Computed values

formula & symmetry & theory & remark & E$_{form}$ [eV/atom] & experiment \\
\hline
huntite-type gadolinium iron borate & - & rVV10 & - & -2.25 & - \\
PbFeO(BO3) & Pnma & vdW-DF3-opt2 & - & -1.79 & - \\
Bi$_{2}$Hg$_{3}$S$_{2}$Cl$_{8}$ & C2/m & r2SCAN-L & - & -0.86 & - \\
1T-zirconium disulfide & P$\bar{3}$m1 & SCAN & - & -1.80 & formation enthalpy = -135.3 kcal/mol (298 K) \\
β-HfB$_{2}$O$_{5}$ & - & BLYP & - & -2.87 & - \\
MgCu2-type TmPt$_{2}$ & - & rev-vdW-DF2 & - & -1.12 & - \\
ScSI & Pmmn & HSE06+D3 & it relaxed far from the starting structure & -1.87 & - \\
Be2C & Fm-3m & vdW-DF-cx & - & -0.29 & formation enthalpy = -28 kcal/mol, or -0.405 eV/atom (298 K) \\